DFT results

an As vacancy near the interface of Al2O3 on As-terminated In0.5Ga0.5As(001), 3.8 Å into the In0.5Ga0.5As from interface 1, the upper As-terminated (001) face of In0.5Ga0.5As against Al2O3, at a site bonded to 2 Ga + 2 In by HSE06 (remark: one site in one model; one charge is only metastable; the defect moves or rebonds away from this site; includes a wider rearrangement of the stack; not converged with the cell's size; this method missed its lab check) -> Fermi level position above the In0.5Ga0.5As VBM where the stable charge state changes between -1 and -3 0.55 eV, E_C − E_t (-1/-3, In0.5Ga0.5As) -0.03 eV, E_t − E_v (-1/-3), a-Al2O3 4.61 eV, E_C − E_t (-1/-3, a-Al2O3) 0.83 eV